Q: What does hybrid DFT (HSE06) give for Nb6CuAsP (P-6) (+1.2% biaxial strain in the (0001) plane)?
A: The density of states within about 0.2 eV of the Fermi level is 0.633 states/eV per atom, the energy relative to the unstrained cell is 2.854 meV/atom and the mean in-plane stress, positive in tension is 2.929 GPa.

Q: What does BEEF-vdW give for Al5FeHf (P4/mmm, tetragonal)?
A: The density of states within about 0.2 eV of the Fermi level is 0.406 states/eV per atom.

Task: estimate the DFT (r2SCAN) result for VHfCN (R3m) (-1.5% uniaxial strain along [1-100]).
Answer: density of states within about 0.2 eV of the Fermi level 0.430 states/eV per atom, mean Fermi velocity 4.128 10⁵ m/s, energy relative to the unstrained cell 3.470 meV/atom and uniaxial stress, positive in tension -7.095 GPa

Task: estimate the MS-B86bl result for NbK2Cl2Br4 (C2/m, monoclinic) (at 1.5 GPa).
Answer: density of states within about 0.2 eV of the Fermi level 0.947 states/eV per atom

Q: What does DFT (r2SCAN) give for Sn2AuMg (Cmcm, orthorhombic)?
A: The density of states within about 0.2 eV of the Fermi level is 0.389 states/eV per atom.

Q: What does DFT-LDA give for Ga4Ta3 (Immm, orthorhombic)?
A: The density of states within about 0.2 eV of the Fermi level is 0.506 states/eV per atom.

Q: What does DFT (PBEsol) give for ZnMgCo4Hf2 (Amm2, orthorhombic)?
A: The density of states within about 0.2 eV of the Fermi level is 0.498 states/eV per atom.

Task: estimate the r2SCAN+SOC result for SnLa2O2 (I4/mmm, tetragonal).
Answer: density of states within about 0.2 eV of the Fermi level 0.335 states/eV per atom

Q: What does DFT (PBEsol) give for Mo3MnSn2C2 (P3m1) (on the lattice of Mo3MnGa2C2)?
A: The density of states within about 0.2 eV of the Fermi level is 0.590 states/eV per atom, the spin polarisation near the Fermi level is -4.88 % and the largest spin moment on one atom is 0.305 μB.

Task: estimate the WC result for Bi2FeZr6 (P-62m, hexagonal).
Answer: density of states within about 0.2 eV of the Fermi level 1.024 states/eV per atom

Q: What does PBEsol+SOC give for B1 YAs (on the lattice of NpAs)?
A: The density of states within about 0.2 eV of the Fermi level is 0.119 states/eV per atom.

Q: What does DFT (PBEsol) give for Mn2Ag5Sb (I4/mmm, tetragonal) (on the lattice of Pd5Mn2Sb)?
A: The density of states within about 0.2 eV of the Fermi level is 0.634 states/eV per atom and the largest spin moment on one atom is 3.571 μB.

Task: estimate the DFT-LDA result for Ni3CoGeSi3 (R3, rhombohedral) (+3% biaxial strain in the (0001) plane).
Answer: density of states within about 0.2 eV of the Fermi level 0.385 states/eV per atom

Q: What does DFT (r2SCAN) give for Fe5Co (Amm2, orthorhombic) (remark: doubtful: it relaxed to a cell whose proportions differ from the given one's by over 8%)?
A: The density of states within about 0.2 eV of the Fermi level is 0.693 states/eV per atom, the spin polarisation near the Fermi level is -62.17 % and the largest spin moment on one atom is 2.892 μB.

Q: What does BEEF-vdW give for TiHf2ScC4 (P2/m, monoclinic)?
A: The density of states within about 0.2 eV of the Fermi level is 0.289 states/eV per atom.

Q: What does DFT (r2SCAN) give for Ag5Zn3 (Cmmm)?
A: The density of states within about 0.2 eV of the Fermi level is 0.260 states/eV per atom.

Q: What does hybrid DFT (HSE06) give for ScTi2N (R-3m, rhombohedral) (on the lattice of Ti2GaN)?
A: The density of states within about 0.2 eV of the Fermi level is 0.621 states/eV per atom, the mean Fermi velocity is 3.218 10⁵ m/s, the shear modulus (Hill average) is 77.11 GPa, the Young's modulus (Hill average) is 206.0 GPa, the elastic constant C11 is 382.4 GPa and the elastic constant C12 is 104.8 GPa.

Task: estimate the rMS-RPBEl result for PrCoC2 (Cc).
Answer: density of states within about 0.2 eV of the Fermi level 0.723 states/eV per atom, spin polarisation near the Fermi level 78.33 % and largest spin moment on one atom 1.909 μB

Task: estimate the PBEsol+SOC result for Au3V (Pm-3m, cubic) (on the lattice of VRh3).
Answer: density of states within about 0.2 eV of the Fermi level 0.860 states/eV per atom, largest spin moment on one atom 2.360 μB and largest orbital moment on one atom, in size 0.060 μB

Q: What does DFT-LDA give for MnWCaP2 (I-4m2, tetragonal) (+2% uniaxial strain along [100])?
A: The density of states within about 0.2 eV of the Fermi level is 0.731 states/eV per atom, the spin polarisation near the Fermi level is -7.26 % and the largest spin moment on one atom is 1.999 μB.

Q: What does WC give for ZnNi2Co (P4/mmm, tetragonal)?
A: The density of states within about 0.2 eV of the Fermi level is 0.867 states/eV per atom, the mean Fermi velocity is 3.034 10⁵ m/s, the spin polarisation near the Fermi level is -57.53 % and the largest spin moment on one atom is 1.703 μB.

Task: estimate the DFT-LDA result for CuLi8 (I4/mmm, tetragonal).
Answer: density of states within about 0.2 eV of the Fermi level 0.472 states/eV per atom

Task: estimate the hybrid DFT (HSE06) result for Ni5Co (P4/mmm, tetragonal) (+1.5% biaxial strain in the (001) plane, other dimensions held).
Answer: density of states within about 0.2 eV of the Fermi level 0.426 states/eV per atom, spin polarisation near the Fermi level -55.39 % and largest spin moment on one atom 2.166 μB

Task: estimate the DFT (r2SCAN) result for FeGaIn (Pmmm).
Answer: density of states within about 0.2 eV of the Fermi level 0.436 states/eV per atom, mean Fermi velocity 5.030 10⁵ m/s, spin polarisation near the Fermi level 10.77 % and largest spin moment on one atom 2.202 μB

Task: estimate the rVV10 result for In3Cu2Ti3 (P-62m, hexagonal) (+0.8% biaxial strain in the (0001) plane).
Answer: density of states within about 0.2 eV of the Fermi level 0.896 states/eV per atom, spin polarisation near the Fermi level -11.11 %, largest spin moment on one atom 0.079 μB, energy relative to the unstrained cell 1.086 meV/atom and mean in-plane stress, positive in tension 1.185 GPa

Q: What does DFT (r2SCAN) give for Hf2VAl (P4/mmm) (remark: doubtful: the cells may be in different spin or electronic states, so their differences needn't come from the stated change)?
A: The density of states within about 0.2 eV of the Fermi level is 0.490 states/eV per atom and the mean Fermi velocity is 3.390 10⁵ m/s.

Q: What does DFT (r2SCAN) give for CrPTe3 (C2/m, monoclinic)?
A: The density of states within about 0.2 eV of the Fermi level is 0.342 states/eV per atom, the spin polarisation near the Fermi level is 14.72 % and the largest spin moment on one atom is 3.180 μB.

Task: estimate the r2SCAN+rVV10 result for Sr6In2O (Fm-3m).
Answer: density of states within about 0.2 eV of the Fermi level 1.122 states/eV per atom

Task: estimate the SCAN result for WC-type MoC (-0.75% biaxial strain in the (0001) plane).
Answer: density of states within about 0.2 eV of the Fermi level 0.194 states/eV per atom, mean Fermi velocity 5.848 10⁵ m/s, energy relative to the unstrained cell 3.261 meV/atom and mean in-plane stress, positive in tension -6.231 GPa

Q: What does DFT-LDA give for Ti2LaBaC5 (P4/mmm, tetragonal)?
A: The density of states within about 0.2 eV of the Fermi level is 0.469 states/eV per atom.

Q: What does DFT (r2SCAN) give for Ga2Cr2Y (I4/mmm, tetragonal)?
A: The density of states within about 0.2 eV of the Fermi level is 0.586 states/eV per atom and the largest spin moment on one atom is 3.557 μB.

Task: estimate the MS0 result for SnInBa2P (P2_1/m, monoclinic) (on the lattice of Ba2GaSnP).
Answer: density of states within about 0.2 eV of the Fermi level 0.149 states/eV per atom